{"formula": "a-Si₃N₄ slab terminated by NH₂ (4.3 nm⁻²) and NH (4.3 nm⁻²)", "case": "reaction B2H6 → B2H6* (in which its B-H bond parts), surface cell area 1.16 nm²", "xc": "rev-vdW-DF2//r2SCAN+rVV10", "remark": "r2SCAN+rVV10 missed its lab check on barriers; its edge-sharing tetrahedra may be unusually reactive; one patch of a glass that a learned potential made; the slab has a lower form", "barrier height measured from the adsorbed state [eV]": 0.10, "transition-state energy relative to the separated reactants [eV]": -0.28}
{"formula": "cubic yttrium oxide", "case": "Alᵢ", "xc": "DD-RSH-CAM", "remark": "a lower state may be missing; this method missed its lab check on levels", "ZPL for capture of a valence-band hole (initial charge state +2) [eV]": 5.28, "E_rel (h⁺ capture at q = +2) [eV]": 1.13, "average vibrational quantum for hole capture by a center of charge +2 [meV]": 54, "Huang–Rhys factor (lower bound) for hole capture in the +2 charge state": 21.1, "ΔEb (classical, nonradiative hole capture, q = +2) [eV]": 3.82, "photoluminescence peak energy for radiative recombination of a valence-band hole with the defect in charge state +2 [eV]": 4.15}
{"formula": "substitutional P on a threefold-coordinated Si site with three O neighbors near the 4H-SiC/SiO₂ interface (polar faces)", "case": "4.6 Å into a-SiO₂ from interface 1, SiO₂/4H-SiC(0001) (Si face)", "xc": "TASK", "remark": "one site in one model; one charge is only metastable; the same calculation in HSE06 missed its lab check", "+1/0 trap level above the valence band edge of 4H-SiC [eV]": -0.53}
{"formula": "Al(CH₃)₃ + N₂H₄ → Al(NH₂NH)(CH₃)₂ + CH₄ (gas-phase protonolysis)", "xc": "transition-state theory with Eckart tunneling on CCSD(T)//ωB97X-D3(BJ)", "remark": "the same calculation in ωB97M-V missed its lab check on rates", "common logarithm of the high-pressure limiting rate coefficient in cm³ molecule⁻¹ s⁻¹ at 100 °C": -16.8, "common logarithm of the high-pressure limiting rate coefficient in cm³ molecule⁻¹ s⁻¹ at 200 °C": -16.2, "common logarithm of the high-pressure limiting rate coefficient in cm³ molecule⁻¹ s⁻¹ at 300 °C": -15.7, "common logarithm of the high-pressure limiting rate coefficient in cm³ molecule⁻¹ s⁻¹ at 400 °C": -15.4}
{"formula": "BaHg", "sg": "Pm-3m", "case": "r2SCAN structure", "xc": "PBEsol", "Fermi velocity averaged over the Fermi surface [×10⁵ m/s]": 7.12}
{"formula": "gas-phase reaction RuCl3 + H2 → RuHCl2 + HCl", "xc": "CCSD(T)//PBE0-D3(BJ)", "remark": "not checked against measurements; the program warned about an electronic state", "ΔH_rxn at 298 K [kJ/mol]": -15.5}
{"formula": "amorphous phase of In-Ga-Zn-O with 10:1:1 cation stoichiometry", "case": "In atom (bonded to 6 O at 2.10 to 2.28 Å), no defects, quench #2", "xc": "r²SCAN", "remark": "such values missed their lab check, which had only other elements; a learned potential made the glass", "¹¹⁵In NMR quadrupolar coupling parameter C_Q [MHz]": 79, "quadrupolar asymmetry": 0.60}
{"formula": "gaseous Ru(hfac)3", "case": "hfac: hexafluoroacetylacetonato", "xc": "ωB97M-V//PBE0-D3(BJ)", "spin multiplicity of the ground state": 2}
{"formula": "an O vacancy in a stack of monoclinic HfO2(001) between Ti3AlC(001) electrodes", "case": "7.5 Å from the electrode's outer plane at interface 2, in the monoclinic HfO2, at a site bonded to 3 Hf, 7.5×10¹³ per cm²", "xc": "r²SCAN", "remark": "one site in one model", "charge state q(EF = EF,electrode) [e]": 0.00, "defect-induced gain in Bader electrons of the electrode": 0.00, "d_min(Hf–Hf) across the vacancy [Å]": 3.30}
{"formula": "cubic TiN (titanium nitride)", "sg": "Fm-3m", "case": "unsupported nanowire of diameter 0.48 nm with its axis along [111], made, periodic Ti₇N₇ cell of 14 atoms, current parallel to the wire, at 300 K", "xc": "PBEsol on rescaled r2SCAN geometries", "remark": "not checked against measurements; another spin state competes", "G_ball (ΔEF = -0.2 eV) [G₀]": 1.43, "G_ball (ΔEF = -0.1 eV) [G₀]": 1.25, "G_ball (ΔEF = +0.1 eV) [G₀]": 1.12, "G_ball (ΔEF = +0.2 eV) [G₀]": 0.414}
{"formula": "the reaction MoHCp(CO)3* + O* → MoHCp(CO)2* + CO2* on Mo(110)", "xc": "harmonic transition-state theory on optB88-vdW//rev-vdW-DF2", "remark": "the same calculation in rev-vdW-DF2 missed its lab check on barriers; only an estimate, as no saddle converged", "log10 of the forward rate coefficient in s⁻¹ per surface site at 200 °C, for unit coverages of the reactants": -5.0, "log10 of the forward rate coefficient in s⁻¹ per surface site at 300 °C, for unit coverages of the reactants": -1.8, "log10 of the forward rate coefficient in s⁻¹ per surface site at 400 °C, for unit coverages of the reactants": 0.4, "log10 of the reverse reaction rate per site in s⁻¹ at unit coverages and 300 °C": 6.4}
{"formula": "second intermediate that forms as HF cleaves the Si–N bond of an aqueous Si(NH₂)₂(OH)-N(SiH₃)₂ cluster representing silicon nitride", "case": "3 further explicit waters, etchant at 1 mol/L, associative path; at this point: adduct", "xc": "ωB97M-V/SMD//B3LYP-D4", "WBI of the Si–N bond to the leaving group": 0.69, "intrinsic atomic orbital partial charge on the central silicon atom [e]": 1.84, "IAO charge on the leaving N [e]": -1.35, "new-bond Si–F Wiberg index": 0.58}
{"formula": "hydroxylated monoclinic HfO2(-111), with 2.3 terminal OH and 2.3 bridging OH per nm²", "case": "surface O atom (bonded to 2 Hf, and to Hf of the adsorbate; 0.6 Å below the adsorbate-free surface's top heavy atom) beside the adsorbed product of the step O-HfBr3* + H2O → O-HfBr2(OH)* + HBr (earlier: HfBr4 binds at O-H and loses Br as HBr), coverage 0.76 per nm²", "xc": "r2SCAN on r2SCAN+rVV10 geometries", "remark": "the product may have lower forms", "atoms-in-molecules (AIM) charge on O in the ground state [e]": -1.28, "atoms-in-molecules (AIM) charge on O with the core vacancy present and its charge counted [e]": -0.78}
{"formula": "disordered RuO₂ adlayer on Ru(0001) with surface OH coverage of 3.8 per nm² (model of native RuOx on Ru)", "case": "full inhibitor layer of (dimethylamino)trimethylsilane (bound by SiMe3(NMe2) + H* → SiC3H9* + C2H7N), 1.57 nm² supercell, coverage of 2.5 molecules/nm²", "xc": "optB88-vdW//r2SCAN+rVV10", "remark": "r2SCAN+rVV10 missed its lab check on layers' densities and losses; its electronic state is in doubt; one patch of a glass that a learned potential made", "total reaction energy of the layer divided by its number of molecules [eV]": -0.99, "ΔE for re-adding the most weakly bound molecule to the layer [eV]": -0.65}
{"formula": "gas-phase reaction SiMe3(vinyl) → SiHMe3 + C2H2", "xc": "CCSD(T)//PBE0-D3(BJ)", "remark": "not checked against measurements", "one-step enthalpy of the transition state relative to the reactants at 298 K [kJ/mol]": 370.4}
{"formula": "H adatom on mixed OH/H₂O-terminated GaN(0001), 3:1 OH:H₂O on the top Ga atoms", "case": "adsorbate density 0.95 nm^-2", "xc": "r2SCAN+rVV10", "remark": "a self-trapped state could be lower; the gap nearly closes, so it's sensitive to the cell and method; distant slab atoms move, so it may depend on the cell's size; the slab has an unscreened polarization field; the surface is metastable, as it has a lower form", "sum of the net atomic Bader charges over the adsorbate [e]": 0.65, "adsorption-induced change in vacuum level, ΔE_vac [eV]": -1.49, "absolute net spin population of the adsorbate from Hirshfeld analysis [Bohr magnetons]": 0.00}